DFT (r2SCAN) gives ScHf2Ir2PtBiSb2 (Imm2) a shear modulus of 67 GPa and a Young's modulus of 173 GPa.